Q: What does DFT-PBEsol give for Ti4CuGa5 in P4/m, no. 83?
A: The calculated energy gap is 0.00 eV.

Q: What does vdW-DF-cx give for a neutral Ti-on-Rh antisite in TiRhCo2 in P4/mmm (32-atom cell, from the pure elements) (remark: doubtful: it includes the strain energy of another functional's geometry)?
A: The energy of formation is 0.37 eV.

Task: estimate the DFT-r2SCAN result for a neutral Ru vacancy (next to 6 Hf and 6 Ru) in HfWRuC in P-6m2 (32-atom cell).
Answer: average outward breathing displacement of the defect's nearest neighbours -0.013 Å and maximum atomic displacement in the host lattice 0.090 Å

Task: estimate the DFT-r2SCAN result for neutral Si(Sb) (site 1 of 2) in La8SiSb5 in I-4, no. 82 (supercell of 28 atoms).
Answer: average outward breathing displacement of the defect's nearest neighbours -0.104 Å and maximum atomic displacement in the host lattice 0.146 Å

Q: What does DFT-PBEsol give for a neutral S vacancy (next to 2 Cu and 2 Rh) in Rh3Cu3S8 in R-3m (28-atom cell, from the pure elements)?
A: The energy of formation is 1.51 eV.

Q: What does HISS give for Zn8InGa3Mg4 in P-1, no. 2?
A: The cell volume per atom is 17.6 Å^3/atom.

Q: What does r2SCAN+D3(BJ)-ATM give for MgZnGaPN4 in Pc, no. 7?
A: The cell volume per atom is 10.7 Å^3/atom.

Task: estimate the r2SCAN+SOC result for the (110) surface of Pd2Au2Ag3 in C2/m (7.3 Å film).
Answer: electron work function 4.86 eV

Q: What does HSE12 give for MgTiZn2 in Fm-3m, no. 225?
A: The calculated energy gap is 0.00 eV.

Q: What does SCAN+rVV10 give for an IrPt2B2(001) slab in C2/m, no. 12 (10.8 Å thick) (remark: doubtful: it includes the strain energy of another functional's geometry)?
A: The surface energy is 1.93 J/m^2.

Q: What does DFT-PBEsol give for Te substituting for Cu in CaCuO2 in P4/mmm (1 in 8)?
A: The electronic density of states near the Fermi level (within about 0.4 eV) is 0.138 states/eV per atom.

Task: estimate the DFT-HSE06 result for In(Zr) in Zr3SnO8 in P-43m, no. 215 (1 in every 12 substituted).
Answer: calculated largest gap near EF 4.857 eV, calculated E_LUMO − E_HOMO 0.000 eV, total magnetic moment per cell 1 Bohr magnetons and largest on-site spin moment 0.061 Bohr magnetons

Task: estimate the r2SCAN+D3(BJ) result for HfZr3S8 in P2/m, no. 10.
Answer: calculated energy gap 1.19 eV

Q: What does DFT-HSE06 give for a MnPdS2(10-10) slab in R-3m, no. 166 (5.4 Å thick)?
A: The net magnetic moment μ is 0.70 μB/atom.

Q: What does SevenNet-0 (machine-learned potential) give for a neutral N vacancy (next to 3 Ca and 3 Ta) in CaMgTaN3 in P21/m (24-atom cell, from the pure elements)?
A: The energy of formation is 3.57 eV.

Q: What does DFT-PBEsol give for a La4SbSe2S(110) slab in Imma, no. 74 (12.2 Å thick)?
A: The electronic density of states near the Fermi level (within about 0.2 eV) is 0.565 states/eV per atom.

Q: What does DFT-PBEsol give for Tl substituting for Sn in SnTi3O7 in P21/m (1 in 4) (remark: doubtful)?
A: The calculated largest gap near EF is 0.393 eV.

Q: What does DFT-HSE06 give for a trirutile ZnTa2O6(001) slab (4.6 Å thick)?
A: The calculated energy gap is 2.32 eV.
As measured, bulk ZnTa2O6 (Pbcn) has a band gap of 4.36 eV.

Task: estimate the HSE06+D3(BJ) result for As(S) (4-fold site) in BiSbOS2 in Cmme, no. 67 (1 in every 12 substituted) (remark: doubtful: it includes the strain energy of another functional's geometry).
Answer: energy of substitution 1.40 eV

Task: estimate the DFT-PBEsol result for the (11-20) surface of KUF6 in R-3 (7.7 Å film).
Answer: electron affinity (EA) 5.23 eV

Q: What does HISS+SOC give for the (10-10) surface of TaIrCo in P63/mmc (7.3 Å film)?
A: The calculated energy gap is 0.00 eV.

Task: estimate the BEEF-vdW result for La3Ga6SiGe5 in R3, no. 146.
Answer: electronic density of states near the Fermi level (within about 0.4 eV) 0.361 states/eV per atom

Task: estimate the SCAN+rVV10 result for RbK2ReO4 in I-4.
Answer: E_form -1.83 eV per atom

Q: What does DFT-r2SCAN give for neutral v(Nb) in CaB2NbO6 in R-3, no. 148 (supercell of 40 atoms)?
A: The electronic density of states near the Fermi level (within about 0.4 eV) is 0.283 states/eV per atom.

Q: What does N12 give for Pd4Ag in Immm?
A: The electronic density of states near the Fermi level (within about 0.2 eV) is 1.731 states/eV per atom.

Task: estimate the DFT-HSE06 result for Ga2AlNAs2 in Cm (remark: doubtful: it includes the strain energy of another functional's geometry).
Answer: E_form -0.42 eV per atom

Task: estimate the DFT-r2SCAN result for an YScAg4(100) slab in Cmmm, no. 65 (10.2 Å thick).
Answer: electronic density of states near the Fermi level (within about 0.2 eV) 0.595 states/eV per atom

Task: estimate the mBEEF result for a Hf2FeIn(110) slab in P4/mmm, no. 123 (10.7 Å thick).
Answer: electronic density of states near the Fermi level (within about 0.2 eV) 0.692 states/eV per atom

Q: What does SevenNet-0 (machine-learned potential) give for LaTlSSe in R3m?
A: The stiffness matrix element C44 is 13.49 GPa, the ν (Hill average) is 0.313, the longitudinal sound speed in the polycrystalline material is 3.012 km/s, the polycrystalline transverse sound velocity is 1.572 km/s and the elastic Debye temperature θD is 166.4 K.

Task: estimate the DFT-r2SCAN result for a thin (001)-oriented layer of Y5AuTe4 (~9 Å thick, indexed on the ordered crystal's axes, outermost Y replaced by In).
Answer: electronic density of states near the Fermi level (within about 0.2 eV) 0.372 states/eV per atom

Task: estimate the PET-OMat-S+D3(BJ) (machine-learned potential) result for a CsVO3(010) slab in Pbcm, no. 57 (18.2 Å thick).
Answer: surface energy 0.25 J/m^2

Task: estimate the DFT-HSE06 result for Cd(Au) in Lu2Au2In in P4/mbm, no. 127 (1 in every 12 substituted).
Answer: energy of substitution 1.22 eV